Simulation summary

Calculations on Pt on the Ga site (Pt$_{Ga}$) in GaAlSb$_{2}$ (space group P$\bar{4}$m2, no. 115) (atomically ordered alloy) with HSE06 yield a minimum Pt–Sb interatomic distance in charge state +1 of 2.56 Å, a magnitude of the Pt displacement from its lattice site for defect charge +1 of 0.17 Å, a minimum Pt–Sb interatomic distance in charge state 0 of 2.58 Å, a magnitude of the Pt displacement from its lattice site for defect charge 0 of 0.13 Å, a minimum Pt–Sb interatomic distance in charge state -1 of 2.57 Å and a magnitude of the Pt displacement from its lattice site for defect charge -1 of 0.07 Å.